Computed values

Crystal  Symmetry  Case  Method  Remark  Result
BaSrAgSb  F4̄3m, #216  cell parameters taken from BaSrAgBi  HLE17  -  median optical transition energy E_med 1.373 eV
Ba2GeS3  C2/c  -  SOGGA  -  median optical transition energy E_med 4.366 eV
BaAg₂GeSSe₃  Cm, #8  -  DFT-r2SCAN  -  median optical transition energy E_med 5.223 eV
SrAu₂GeO₄  I222, #23  -  DFT-PBEsol  -  median optical transition energy E_med 5.027 eV
BaAgPO₄  I4̄, #82  -  mBJ  -  median optical transition energy E_med 13.57 eV
ordered Y₃Sc₀.₅In₀.₅N₄  P2/m, #10  -  revTPSS  -  median optical transition energy E_med 3.978 eV
WTeO6  R-3  -  HSEsol  -  median optical transition energy E_med 6.798 eV
MgCoGaO₄  Imma, #74  -  DFT-PBEsol  -  median optical transition energy E_med 4.736 eV
Kr  Fm3̄m, #225  at 6 gigapascals  HSE06+BSE  -  median optical transition energy E_med 11.11 eV
Ti₂PtNiSi₂  R3m, #160  under uniaxial strain of +2.4% in the [112̄0] direction  HSE12s  doubtful: the result may have an error that comes from the set-up or the analysis  median optical transition energy E_med 3.213 eV
AgYS₂O₈  C2/m, #12  -  revTPSS  -  median optical transition energy E_med 10.96 eV
CsPbI3  Cmcm  -  MS2  -  median optical transition energy E_med 4.839 eV
V₂O₅  Pnma, #62  -  DFT-r2SCAN  -  median optical transition energy E_med 5.861 eV
LiCu₃ZrTe₄  P4̄3m, #215  +3.6% [001]/[110] shear strain  DFT-r2SCAN  -  median optical transition energy E_med 4.165 eV; E(ε) − E(0) 1.785 meV atom⁻¹; shearing stress (τ) 0.629 GPa
ordered CsAl₀.₅Ga₀.₅C₂O₆  P1̄, #2  under uniaxial strain of +2% in the [100] direction  mBJ  -  median optical transition energy E_med 15.41 eV
AgCN  P6mm, #183  -  HSE06+BSE  -  median optical transition energy E_med 5.563 eV